DFT results

HSE06 with spin-orbit coupling where it matters, at 300 K run on Al2GeSe (space group P-4m2) finished: density of states effective mass of holes calculated with the HSE06 hybrid functional = 0.57 mₑ